Task: estimate the r²SCAN result for soluble anhydrite (calcium sulfate) in #180 (600 K).
Answer: anharmonic phonon line width in % of frequency (heat-capacity-weighted average) 5.6

Task: estimate the r2SCAN with HSE06 band edges result for a C-for-O substitution (C_O) in monoclinic Nb3CuO8 in #14 (4e site at (0.35, 0.6, 0.54), most favorable growth conditions for the defect) (remark: further charges may be stable).
Answer: ΔEf(q = 0) with the Fermi energy at the VBM 6.75 eV and ΔEf(q = -2) with the Fermi energy at the VBM 7.62 eV

Task: estimate the r2SCAN with spin–orbit coupling result for monoclinic MnMgY2O6 in #12.
Answer: manganese orbital moment m_orb for the [0.03 1 0.20] spin direction -0.015 μB and manganese orbital moment m_orb for the [0.73 −0.10 1] spin direction -0.014 μB

Q: What does r2SCAN+rVV10 give for AgScSe2(10-12) on LiO(10-10)?
A: The ideal work of separation is 0.36 J/m².

Q: What does r²SCAN give for tetragonal Zn2HfSc in #123?
A: The volume is 18.0 Å³ per atom.

Q: What does r²SCAN give for monoclinic Ca2Sr7Ba2 in #12?
A: The density of states at the Fermi level is 0.62 per eV per atom and the Sommerfeld constant without mass enhancement is 15.9 mJ/(mol K²).

Q: What does r²SCAN give for the 197Au Mössbauer spectrum of Cu5Au2Zn5 in C2/m?
A: The gold quadrupole splitting Δ is 1.05 mm/s, the Au-site Vzz is 9.61 ×10²¹ V/m² and the ηQ(Au) is 0.45.

Task: estimate the r2SCAN+rVV10 shifted to the HSE06 gap result for triclinic RbS3 in #2.
Answer: index of refraction n for 589 nm light 2.04

Task: estimate the r2SCAN with spin–orbit coupling result for tetragonal AlPt6Ni2 in #136.
Answer: orbital moment of Ni for c-axis magnetisation 0.002 μB and μ_orb of Ni (spins ∥ [110]) 0.013 μB

Q: What does r2SCAN with spin–orbit coupling give for tetragonal RuNiCr2 in #123?
A: The orbital moment of Cr for c-axis magnetisation is -0.007 μB and the orbital magnetic moment of chromium with spins along the a axis is -0.004 μB.

Task: estimate the r2SCAN with spin–orbit coupling result for cubic Cr4AlCuTe8 in #216.
Answer: magnetocrystalline anisotropy constant -0.11 MJ/m³ and magnetic anisotropy energy (MAE) -0.061 meV per magnetic atom

Task: estimate the r2SCAN with spin–orbit coupling result for tetragonal V2BiGdO8 in #119.
Answer: orbital moment of Gd for c-axis magnetisation 0.014 μB and orbital magnetic moment of gadolinium with spins along the a axis 0.014 μB

When CoFe2O4 (Fd-3m) is measured, the formation enthalpy is -1087.4 kJ/mol (298 K).
Task: estimate the revPBE result for orthorhombic CoFe2O4 (cobalt ferrite) in #74.
Answer: ΔHf -1.05 eV per atom

Task: estimate the r²SCAN result for monoclinic PtSb in #11.
Answer: Pt-site Vzz -7.94 ×10²¹ V/m² and ηQ(Pt) 0.02

Q: What does r2SCAN+U give for tetragonal CrMgRb2F6 in #139?
A: The E above hull is 24 meV per atom.

Task: estimate the r²SCAN result for Ag2AuF8 in C2/m.
Answer: Au-site Vzz 2.36 ×10²¹ V/m², ηQ(Au) 0.87, unsigned quadrupole coupling constant (QCC) of Au 31.3 MHz and highest ν_NQR(Au) 17.5 MHz

Q: What does r2SCAN+rVV10 give for monoclinic Cd3Te2Se in #9?
A: The 1D u_rms(Cd) at 0 K is 0.049 Å, the 1D u_rms(Te) at 0 K is 0.043 Å and the 1D u_rms(Se) at 0 K is 0.046 Å.

Task: estimate the r2SCAN with HSE06 band edges result for a S-for-O substitution (S_O) in titanium dioxide(B) (4i site at (0.13, 0, 0.5), under the growth conditions most favorable for the defect) (remark: further charges may be stable).
Answer: ΔEf(q = +1) with the Fermi energy at the VBM -0.92 eV

Task: estimate the r2SCAN with spin–orbit coupling result for monoclinic ScBiSe3 in #11 (remark: The undoped crystal's own electrons and holes change the coefficient by 10 μV/K or more up to 10¹⁸ per cm³ at 600 K and up to 10¹⁹ at 900 K, and the second set's often at heavier doping and lower temperature too. Those values hang on the gap, and on giving electrons and holes the same relaxation time. r2SCAN usually makes a gap too narrow. HSE06 gives these bands a gap of 0.84 eV).
Answer: 600 K thermoelectric power (TEP) without doping -2 μV K⁻¹ and 900 K thermoelectric power (TEP) without doping 5 μV K⁻¹

Task: estimate the r2SCAN with HSE06 band edges result for a W-for-Nb substitution (W_Nb) in corundum-type Nb2Mg4O9.
Answer: emission linewidth at 300 K for hole capture by the 0 charge state 0.70 eV

Q: What does HSE06 give for a CdGeAs2(101)/AgGaSe2(101) junction, lattice match 2 (remark: this method missed its lab check)?
A: The VBM of the film relative to the substrate is 0.43 eV.

Task: estimate the r²SCAN result for orthorhombic NiMoAsO in #59.
Answer: orbital-resolved DOS at EF for Mo 4d (eV⁻¹ per Mo atom) 0.79, orbital-resolved DOS at EF for Ni 3d (eV⁻¹ per Ni atom) 0.45, orbital-resolved DOS at EF for As 4s (eV⁻¹ per As atom) 0.042, orbital-resolved DOS at EF for As 4p (eV⁻¹ per As atom) 0.17 and orbital-resolved DOS at EF for O 2p (eV⁻¹ per O atom) 0.077

Q: What does r2SCAN+rVV10 give for rhombohedral K6OCl3 in #167?
A: The K 3p electron count per atom (filled states) is 5.9, the occupied K 3p band center relative to the valence band maximum is -15.43 eV, the O 2p electron count per atom (filled states) is 5.4, the occupied O 2p band center relative to the valence band maximum is -1.75 eV, the Cl 3p electron count per atom (filled states) is 5.8 and the occupied Cl 3p band center relative to the valence band maximum is -5.38 eV.

Task: estimate the r²SCAN result for hexagonal In5IrY3 in #189.
Answer: Ir-site Vzz -0.50 ×10²¹ V/m², ηQ(Ir) 0.00, unsigned quadrupole coupling constant (QCC) of Ir 9.87 MHz and highest ν_NQR(Ir) 4.93 MHz